Computed values

Crystal & System & Method & Remark & Nearest-neighbour Al_ads–Co_surf distance [Å] & Shortest aluminum-aluminum bond from adsorbate to surface [Å] & Nearest-neighbour C_ads–Co_surf distance [Å] & Maximum Al–C bond distance in the adsorbate [Å] & Aluminum–hydrogen bond length in the adsorbate [Å] & Maximum C–C bond distance in the adsorbate [Å] \\
\hline
Al(C2H5)3 adsorbed on Al/Co-terminated CoAl(110) precovered with 4.4 Cl per nm² & 0.91 nm² cell & rev-vdW-DF2 & the layer rearranges into a higher form than its reference, and a lower one may exist; an adsorbed state may be short-lived; it may split as it lands & 2.44 & 2.91 & 2.10 & 2.46 & 1.96 & 1.54 \\